Simulation summary

According to HSE06, a pair made of an As-on-Si substitution and a B-on-Si substitution in low quartz (SiO2) (charge +1, spin 1/2, about C1 symmetry, nucleus: O with 1 B at 1.49 Å and 1 Si at 1.70 Å, with the most spin) (remark: HSE06, which gave the structure, may spread the hole too far) has a local p-channel spin population (PAW-sphere projection) of 0.471 electrons.
At the ωB97M(2) with measured sublimation enthalpies level, the reaction Ru(CH2CHCHCH2)(PhEt)(g) + 14/5 N2H4(g) → Ru(s) + 4/5 PhEt(g) + 28/5 HCN(g) + 34/5 H2(g) (PhEt: ethylbenzene) (remark: the same calculation in ωB97M-V missed its lab check) shows a ΔH_298K for the reaction of 3.68 eV.
According to LDA, Mo-decorated Σ5 (310)[001] symmetric tilt GB in face-centred cubic Cu (replacing Cu, 2.47 solute atoms per nm²) (remark: the functionals differ on the solute's moment) has a magnetic moment of the Mo solute of 0.00 Bohr magnetons.
According to r2SCAN, F at the Σ9 (221)[1-10] symmetric tilt grain boundary in fcc Rh (substituting for Rh, 4.62 solute atoms per nm²) (remark: the solute changed the boundary's structure) has a nearest-neighbor F-Rh distance (shortest) of 2.14 Å, a minimum F-F internuclear distance of 2.69 Å, a Bader charge qB of the F impurity of -0.67 e and a GB expansion along the plane normal, referenced to the clean GB of -0.13 Å.